DFT results

compound	case	functional	remark	result
one W atom filling a monovacancy 4.4 Å beneath the Ru(101̄1) surface	-	RPBE on rescaled rev-vdW-DF2 geometries	the same calculation in rev-vdW-DF2 missed its lab check on pure metals	E_sub (W replacing Ru, solid W and Ru as references) -0.26 eV
Y on Ta's site in amorphous Ni50Ta50	mean over sites	PBEsol on r2SCAN geometries	not checked against measurements; a learned potential made the glass; only 2 sites gave a value	substitution energy relative to bulk Y and bulk Ta 1.32 eV
Ni-site Ta in amorphous Ni₅₅W₄₅	site average	RPBE on r2SCAN geometries	not checked against measurements; a learned potential made the glass	substitution energy relative to bulk Ta and bulk Ni 0.31 eV
Ge in place of one Ti atom 2.2 Å below the Ti(0001) surface	-	BEEF-vdW on rescaled rev-vdW-DF2 geometries	the same calculation in rev-vdW-DF2 missed its lab check on pure metals; magnetic, but relaxed without spin	E_sub (Ge replacing Ti, solid Ge and Ti as references) -1.19 eV; impurity segregation energy, E(this site) − E(same site type 4.5 Å deep) 0.26 eV